C8H24FeGe4N2S10 [I-4, no. 82]
functional: r2SCAN+rVV10
4s-projected electron count per Ge site in the occupied bands: 1.2
band center ε_4s − E_VBM of occupied Ge states: -11.22 eV
4p-projected electron count per Ge site in the occupied bands: 1.5
band center ε_4p − E_VBM of occupied Ge states: -4.97 eV
2p-projected electron count per C site in the occupied bands: 3.0
band center ε_2p − E_VBM of occupied C states: -7.09 eV

Sc8Cu2Zn [C2/m, no. 12]
functional: r2SCAN
3d-projected electron count per Sc site in the occupied bands: 1.9
occupied Sc 3d band centre relative to EF: -1.12 eV
3d-projected electron count per Cu site in the occupied bands: 9.7
occupied Cu 3d band centre relative to EF: -3.31 eV
3d-projected electron count per Zn site in the occupied bands: 9.9
occupied Zn 3d band centre relative to EF: -7.22 eV

K4NaF6 [R-3c, no. 167]
functional: r2SCAN
3p-projected electron count per K site in the occupied bands: 6.0
occupied K 3p band centre relative to EF: -9.69 eV
2p-projected electron count per F site in the occupied bands: 5.7
occupied F 2p band centre relative to EF: -0.83 eV

RbKNiH6 [P3m1]
functional: r2SCAN+rVV10
1s-projected electron count per H site in the occupied bands: 1.3
band center ε_1s − E_VBM of occupied H states: -1.42 eV

Ag3CuF6 [P-1, no. 2]
functional: r2SCAN+U
4d-projected electron count per Ag site in the occupied bands: 9.7
band center ε_4d − E_VBM of occupied Ag states: -1.41 eV
3d-projected electron count per Cu site in the occupied bands: 9.1
band center ε_3d − E_VBM of occupied Cu states: -3.59 eV
2p-projected electron count per F site in the occupied bands: 5.7
band center ε_2p − E_VBM of occupied F states: -3.77 eV

Tl2BaWF8 [P-1, no. 2]
functional: r2SCAN+U
6s-projected electron count per Tl site in the occupied bands: 1.9
band center ε_6s − E_VBM of occupied Tl states: -3.34 eV
6p-projected electron count per Tl site in the occupied bands: 0.4
band center ε_6p − E_VBM of occupied Tl states: -4.32 eV
5p-projected electron count per Ba site in the occupied bands: 5.9
band center ε_5p − E_VBM of occupied Ba states: -11.43 eV

K2ScPaSe4 [P2/m, no. 10]
functional: r2SCAN+rVV10
4p-projected electron count per Se site in the occupied bands: 4.8
occupied Se 4p band centre relative to EF: -3.80 eV

La2RhPtSi4 [Amm2, no. 38]
functional: r2SCAN
5d-projected electron count per Pt site in the occupied bands: 8.9
occupied Pt 5d band centre relative to EF: -4.52 eV
3p-projected electron count per Si site in the occupied bands: 2.8
occupied Si 3p band centre relative to EF: -3.86 eV

Sr2Al3Si [Pmm2, no. 25]
functional: r2SCAN
3p-projected electron count per Al site in the occupied bands: 2.6
occupied Al 3p band centre relative to EF: -2.21 eV
3p-projected electron count per Si site in the occupied bands: 3.4
occupied Si 3p band centre relative to EF: -2.63 eV

gillardite (Cu3Ni(OH)6Cl2)
functional: r2SCAN+U
3d-projected electron count per Cu site in the occupied bands: 9.2
band center ε_3d − E_VBM of occupied Cu states: -3.32 eV
3d-projected electron count per Ni site in the occupied bands: 8.2
band center ε_3d − E_VBM of occupied Ni states: -2.26 eV
2p-projected electron count per O site in the occupied bands: 5.1
band center ε_2p − E_VBM of occupied O states: -3.80 eV

Ba5Gd8Co4O21 [I4/m, no. 87]
functional: r2SCAN+U
3d-projected electron count per Co site in the occupied bands: 7.2
band center ε_3d − E_VBM of occupied Co states: -2.89 eV
2p-projected electron count per O site in the occupied bands: 5.1
band center ε_2p − E_VBM of occupied O states: -2.39 eV

CaZnIn2 [Cmcm, no. 63]
functional: r2SCAN
3d-projected electron count per Zn site in the occupied bands: 10
occupied Zn 3d band centre relative to EF: -7.78 eV
5s-projected electron count per In site in the occupied bands: 1.4
occupied In 5s band centre relative to EF: -5.67 eV
5p-projected electron count per In site in the occupied bands: 2.7
occupied In 5p band centre relative to EF: -2.87 eV